Computed values

At the r²SCAN+rVV10 level, the reaction O-H* + Si2Cl6 → O-Si(SiCl3)Cl2* + HCl at a full inhibitor layer of (dimethylamino)trimethylsilane (bound by SiMe3(NMe2) + H* → SiC3H9* + C2H7N; 2.8 per nm²) on amorphous SiO2 with 4.1 OH per nm² (1.45 nm² cell) (remark: one patch of a glass that a learned potential made; the slab has a lower form) shows a net Bader charge of the reacting O atom at the TS of -1.57 e, a net Bader charge of the reacting H atom at the TS of 0.58 e, a net Bader charge of the reacting Si atom at the TS of 2.28 e and a net Bader charge of the reacting Cl atom at the TS of -0.63 e.